Simulation summary

[r2SCAN+rVV10, for the best-conducting or the mean polarisation] PdRhNb₆ (Pm3̄): first plasmon energy Ep (best-conducting or mean polarisation) = 10.37 eV
[r2SCAN] BiHgNa (P6₃mc): magnetization M = 0.0 Bohr magnetons per atom
[G0W0@r2SCAN] hexagonal Li₂O₂ (P6₃/mmc), gap: G0W0: calculated G0W0 direct quasiparticle gap = 6.15 eV
[r2SCAN] AlNbTi (P6₃/mmc): ΔEf = -0.4 eV per atom